[DFT-PBEsol] Co7Sn in Fm-3m: net magnetic moment μ = 1.23 μB/atom